| Crystal | Space group | System | Theory | Remark | Formation energy relative to the Al_Ni substitution [eV] |
|---|---|---|---|---|---|
| NiSi2 | Fm-3m | Al on Si's site near Si on Ni's site | r²SCAN | not checked against measurements; the real crystal may never be dilute in its defects | -0.67 |